First-principles data

SrCoSi (space group P4/nmm) by DFT (r2SCAN) (remark: without LO-TO splitting) -> ω<sub>max</sub>(Γ) 398 cm-1
S<sub>2</sub>Se<sub>4</sub>Sn<sub>3</sub> (space group #156) by optB88-vdW (remark: without LO-TO splitting) -> ω<sub>max</sub>(Γ) 293 cm-1
ordered Mg<sub>0.5</sub>Zn<sub>0.5</sub>O (space group #160), at 4 GPa by r2SCAN+D4 (remark: without LO-TO splitting) -> ω<sub>max</sub>(Γ) 582 cm-1
Fe<sub>3</sub>CoSn<sub>8</sub> intermetallic (space group #89) by DFT (r2SCAN) (remark: without LO-TO splitting) -> ω<sub>max</sub>(Γ) 209 cm-1
AsC<sub>2</sub>GaW<sub>4</sub> (space group #187) by DFT-PBEsol (remark: without LO-TO splitting) -> ω<sub>max</sub>(Γ) 647 cm-1
Li<sub>2</sub>Al intermetallic (space group #65) by hybrid DFT (HSE06) (remark: without LO-TO splitting) -> ω<sub>max</sub>(Γ) 384 cm-1
Ag2GeMoN4 (space group I-4) by DFT (r2SCAN) (remark: without LO-TO splitting) -> ω<sub>max</sub>(Γ) 934 cm-1
AuLaSeTe (space group #166) by SevenNet-l3i5 (machine-learned potential) (remark: without LO-TO splitting) -> ω<sub>max</sub>(Γ) 163 cm-1